Formula & Symmetry & Case & Functional & Mean outward shift of the defect site's first shell of neighbours [Å] & Largest shift of a host atom [Å] \\
\hline
t-Te & - & neutral vacancy (Vac$_\text{Te}$), 27-site supercell & PBE+D3(BJ) & -0.216 & 0.227 \\
rhombohedral Al$_{2}$InSc$_{2}$N$_{5}$ & R3m, no. 160 & neutral aluminum antisite on the indium site (Al$_\text{In}$), 40-site supercell & PBEsol & -0.127 & 0.130 \\
monoclinic SnSi$_{4}$C$_{5}$ & Cm, no. 8 & neutral vacant silicon site (Vac$_\text{Si}$) (site 4 of 4), 30-site supercell & PBEsol & 0.178 & 0.228 \\
MgZnSn2O6 & R3 & neutral Sn vacancy (site 1 of 2), 40-atom cell & PBE & 0.237 & 0.328 \\
monoclinic AlGa$_{4}$InN$_{6}$ & Cm, no. 8 & neutral vacant gallium site (Vac$_\text{Ga}$) (site 3 of 4), 36-site supercell & LDA & 0.255 & 0.309 \\
trigonal Ga$_{3}$InSe$_{2}$S$_{2}$ & P3m1, no. 156 & neutral vacant gallium site (Vac$_\text{Ga}$) (next to 1 Ga and 3 Se), 32-site supercell & PBE+D3(BJ) & 0.203 & 1.264 \\
hexagonal TiAgSc$_{2}$N$_{4}$ & P$\bar{6}$m2, no. 187 & neutral vacant titanium site (Vac$_\text{Ti}$), 32-site supercell & PBEsol & 0.346 & 0.515 \\
orthorhombic AlGa$_{3}$Mg$_{2}$O$_{8}$ & Imm2, no. 44 & neutral vacant magnesium site (Vac$_\text{Mg}$), 28-site supercell & LDA & 0.092 & 0.120 \\
HgZnSSe & R3m & neutral Zn vacancy (next to 4 S), 48-atom cell & PBEsol & 0.029 & 0.295 \\
monoclinic Mn$_{2}$SeTe & Cm, no. 8 & neutral vacant selenium site (Vac$_\text{Se}$), 32-site supercell & PBE & -0.428 & 0.563 \\
2H-WTe$_{2}$ & - & neutral vacant tellurium site (Vac$_\text{Te}$), +2.4% biaxial strain in the (0001) plane, 24-atom supercell & rev-vdW-DF2 & -0.160 & 0.195 \\
tetragonal Al$_{2}$GaMn$_{2}$Ge & P4mm, no. 99 & neutral vacant manganese site (Vac$_\text{Mn}$), 24-site supercell & PBE & -0.029 & 0.142 \\
tetragonal Ti$_{3}$HfO$_{8}$ & P$\bar{4}$m2, no. 115 & neutral vacant hafnium site (Vac$_\text{Hf}$), 48-site supercell & PBEsol & 0.176 & 0.545 \\
half-Heusler SnAuMg & - & neutral vacant tin site (Vac$_\text{Sn}$), 24-site supercell & PBEsol & 0.098 & 0.098 \\
La4Sb3 & I-43d & neutral La vacancy, 28-atom cell & PBE & -0.015 & 0.327 \\
CaPt3O4 & Pm-3n & neutral Ca vacancy, 32-atom cell & PBE & 0.111 & 0.111 \\
rhombohedral TiZrN$_{2}$ & R$\bar{3}$m, no. 166 & neutral vacant nitrogen site (Vac$_\text{N}$) (next to 3 Ti and 3 Zr), 32-site supercell & PBEsol & 0.067 & 0.099 \\
trigonal Mg$_{8}$S$_{7}$Se & P3m1, no. 156 & neutral vacant magnesium site (Vac$_\text{Mg}$) (site 4 of 8), 48-site supercell & PBE & 0.090 & 0.095 \\
rhombohedral AlBAsSb & R3m, no. 160 & neutral vacant arsenic site (Vac$_\text{As}$), 28-site supercell & r2SCAN & -0.664 & 2.630 \\
tetragonal SnGeO$_{2}$ & P4/nmm, no. 129 & neutral vacant germanium site (Vac$_\text{Ge}$), 32-site supercell & r²SCAN+rVV10 & 0.229 & 0.232 \\
rhombohedral AlGa$_{3}$O$_{6}$ & R3, no. 146 & neutral vacant oxygen site (Vac$_\text{O}$) (site 1 of 2), 40-site supercell & r2SCAN & -0.093 & 0.333 \\
tetragonal TiHf$_{3}$O$_{8}$ & I$\bar{4}$2m, no. 121 & neutral vacant hafnium site (Vac$_\text{Hf}$) (4-fold site), 24-site supercell & LDA & 0.257 & 0.396 \\
Ta2AsP & Imm2 & neutral As-on-Ta antisite (next to 2 As and 4 P), 36-atom cell & PBE & 0.038 & 0.101 \\
monoclinic W$_{4}$S$_{5}$Se$_{3}$ & Pm, no. 6 & neutral vacant sulfur site (Vac$_\text{S}$) (site 2 of 5), 24-site supercell & PBE+D3(BJ) & -0.041 & 0.047 \\
monoclinic BiSb$_{3}$Se$_{6}$ & Cm, no. 8 & neutral vacant antimony site (Vac$_\text{Sb}$) (site 2 of 3), 30-site supercell & r²SCAN+D3(BJ) & 0.045 & 0.327 \\
orthorhombic In$_{4}$PSb$_{3}$ & Pmm2, no. 25 & neutral vacant indium site (Vac$_\text{In}$) (next to 4 Sb), 32-site supercell & r2SCAN & -0.465 & 0.467 \\
trigonal HfSSe & P3m1, no. 156 & neutral vacant sulfur site (Vac$_\text{S}$) (site 2 of 3), 36-site supercell & PBE+D3(BJ) & 0.061 & 0.062 \\
rhombohedral Ga$_{2}$CaSb$_{2}$ & R$\bar{3}$m, no. 166 & neutral vacant gallium site (Vac$_\text{Ga}$), 35-site supercell & r2SCAN & -0.487 & 1.174 \\
trigonal Cu$_{2}$Au & P$\bar{3}$m1, no. 164 & neutral vacant gold site (Vac$_\text{Au}$), 27-site supercell & PBE & -0.053 & 0.077 \\
NaTh3 & Pm-3m & neutral Na vacancy, 32-atom cell & r2SCAN & -0.071 & 0.071 \\
hexagonal TaHfN$_{2}$ & P$\bar{6}$m2, no. 187 & neutral vacant nitrogen site (Vac$_\text{N}$), 36-site supercell & r2SCAN & -0.004 & 0.075 \\
trigonal GaIn$_{3}$N$_{4}$ & P3m1, no. 156 & neutral vacant nitrogen site (Vac$_\text{N}$) (site 4 of 4), 32-site supercell & PBEsol & -0.071 & 0.082 \\